r²SCAN+rVV10 run on adsorbate-free Ir (111) facet, surface Ir atom (bonded to 9 Ir, and to S of the adsorbate; 0.2 Å above the adsorbate-free surface's top heavy atom) beside intact adsorbed SF4, θ = 0.98 nm⁻² (remark: at best metastable, as a reacted form is lower) finished: shortest bond length Ir-Ir = 2.74 Å, longest bond length Ir-Ir = 2.83 Å, bond length Ir-S (to the adsorbate) = 2.18 Å